BaSrPt2As2 [P-3m1]
functional: r2SCAN+rVV10
formation energy: -1.1 eV/atom

K2AuH5 [I4mm]
functional: HSE06
theoretical band gap: 2.5 eV